DFT results

substitutional Ni on Al sites at the θ-CuAl2 (101)[010] symmetric tilt boundary (number of solute atoms per unit GB area = 4.34 nm⁻²) was studied in DFT-r2SCAN (remark: a lower structure of the clean boundary exists), where its minimum Ni–Al separation equals 2.36 Å, its minimum Ni–Cu separation equals 2.44 Å, its nickel solute charge by Bader partitioning equals -2.09 e and its extra boundary-normal displacement of the grains compared with the clean boundary (positive = expansion) equals -0.12 Å. Ni substituting for Al at the Σ3 (112)[1-10] symmetric tilt grain boundary in CsCl-type RuAl (number of solute atoms per unit GB area = 4.59 nm⁻²) was studied in DFT-r2SCAN (remark: a lower, rearranged form isn't counted; the solute changed the boundary's structure), where its minimum Ni–Al separation equals 2.47 Å, its minimum Ni–Ru separation equals 2.57 Å, its nickel solute charge by Bader partitioning equals -0.30 e and its extra boundary-normal displacement of the grains compared with the clean boundary (positive = expansion) equals -0.12 Å.